Simulation summary

Formula, Space group, Case, Theory, Surface energy per unit area [J m⁻²]
BiIn2Se, "P-3m1, No. 164", (11-20) face, r²SCAN+rVV10, 0.36